Simulation summary

crystal	case	theory	remark	result
free-standing (100)-cut slab of Pbca TiO2 (brookite) containing 6 layers of metal atoms	indexed with a = 9.2 Å, b = 5.4 Å, c = 5.1 Å, O adatoms in a peroxo configuration, 1 per 28 Å² cell on each face	r²SCAN+rVV10	not checked against measurements; the k-mesh can miss a band edge	ionization energy averaged over both surfaces 8.12 eV; electron affinity averaged over both surfaces 5.42 eV; calculated energy gap (counting any surface states) 2.69 eV
freestanding (001)-oriented tetragonal HfO2 (P42/nmc) thin film with a thickness of 6 cation layers	planes indexed using lattice constants 3.6, 3.6, 5.2 Å, after adsorption of 2 NH3 on each face of the 25 Å² cell	one-shot HSE06 on r²SCAN+rVV10 orbitals and geometries	this method missed its lab check; it may have no barrier to the lower form; sensitive to the arrangement of H; only metastable; the k-mesh can miss a band edge	ionization energy from the bulk VBM averaged over both surfaces 5.34 eV
a free-standing (010) film of 4 cation layers cut from antipolar orthorhombic (Pbca) Hf0.5Zr0.5O2	indexed on a 10.0 × 5.2 × 5.1 Å cell, Hf and Zr in alternate planes, bare	r²SCAN+rVV10	the same calculation in HSE06 missed its lab check; the k-mesh can miss a band edge	ionization energy from the bulk VBM averaged over both surfaces 9.02 eV
slab model of the orthorhombic Pca21 ZrO2 (111) surface (free-standing, 6 cation layers)	without surface passivation, polar axis along [001]	one-shot HSE06 on r²SCAN+rVV10 orbitals and geometries	not checked against measurements; the k-mesh can miss a band edge	surface ionization energy at the positive end of the polarization 6.08 eV; ionization energy (IE) at the face with negative polarization charge 7.91 eV; electron affinity χ of the positively poled surface 2.37 eV; electron affinity χ of the negatively poled surface 4.20 eV; calculated energy gap (counting any surface states) 3.71 eV
a free-standing (11-20) film of 6 cation layers cut from α (corundum, R-3c) Al2O3	indexed on a 4.8 × 4.8 × 13.0 Å cell, with 2 × (O replaced by 2 F) on each face per 36 Å² cell	one-shot HSE06 on r²SCAN+rVV10 orbitals and geometries	this method missed its lab check; the k-mesh can miss a band edge	ionization energy from the bulk VBM averaged over both surfaces 10.45 eV
unsupported orthorhombic SnO2(110) film (α-PbO2 type, Pbcn, 5 cation layers)	bare slab, Miller indices for a 4.7 × 5.7 × 5.2 Å cell	r²SCAN+rVV10	not checked against measurements; the k-mesh can miss a band edge	ionization energy averaged over both surfaces 7.44 eV; electron affinity averaged over both surfaces 5.74 eV; calculated energy gap (counting any surface states) 1.70 eV
a free-standing (110) film of 4 cation layers cut from rutile (P42/mnm) GeO2	in-plane lattice relaxed, with areas as cut, bare	r²SCAN+rVV10	not checked against measurements; the k-mesh can miss a band edge	ionization energy averaged over both surfaces 8.34 eV; electron affinity averaged over both surfaces 5.94 eV; calculated energy gap (counting any surface states) 2.40 eV